Calculated properties

According to HSE06, the point defect Mn_Pb in lead(IV) oxide (PbO2) (space group Pnma) (1 in 8) has a DOS within ~0.4 eV of EF of 0.040 states/eV per atom, a near-EF spin polarization of 49.31 %, a total spin magnetic moment of the cell of 3 μB and a largest single-site spin moment (m_max) of 2.720 μB.